DFT results

Compound, Symmetry, Method, Remark, Mixing enthalpy with respect to Cmm2 Y2Sc3In3N8 and Cmm2 Y2Al3In3N8 [meV/atom]
Y2Sc2AlIn3N8, P2, DFT-PBE, doubtful: the cell and its end members may not have kept one structure, 72.92